Calculated properties

Within r²SCAN+rVV10, perovskite RbNbO3 (stress-free, space group Amm2, pseudocubic axes a ≤ b ≤ c) (remark: not checked against measurements; the perovskite cell is probably only metastable; one mode may be slightly unstable) is found to have a mean interoctahedral B–X–B bond angle of 170.2 degrees and a maximum angular distortion of the unit cell from 90° of 0.3 degrees.
Within DFT (PBEsol), perovskite-type CaTiO3 with 2 Ta on the Ti sublattice and 1 vacancy on the Ca sublattice per 8 formula units (most favorable arrangement found, cell and ions relaxed, space group P1, referred to pseudo-cubic axes a ≤ b ≤ c) (remark: not checked against measurements; the perovskite cell's tilts and polarity may come from its cation order) is found to have a mean interoctahedral B–X–B bond angle of 153.7 degrees and a maximum angular distortion of the unit cell from 90° of 1.2 degrees.
Within DFT (LDA), (Sr, Zr) co-substituted perovskite CaTiO3 (1 Sr on Ca sites and 1 Zr on Ti sites per 8 formula units) (single SQS, zero stress, space group P1, pseudocubic axes with a ≤ b ≤ c) (remark: not checked against measurements; the perovskite cell's tilts and polarity may come from its cation order) is found to have a mean interoctahedral B–X–B bond angle of 153.2 degrees and a maximum angular distortion of the unit cell from 90° of 1.1 degrees.
Within r²SCAN+rVV10, (Na, Nb) co-substituted perovskite CaTiO3 (4 Na on Ca sites and 4 Nb on Ti sites per 8 formula units) (single SQS, zero stress, space group P1, pseudocubic axes with a ≤ b ≤ c) (remark: not checked against measurements; the perovskite cell's tilts and polarity may come from its cation order) is found to have a mean interoctahedral B–X–B bond angle of 154.3 degrees and a maximum angular distortion of the unit cell from 90° of 1.0 degrees.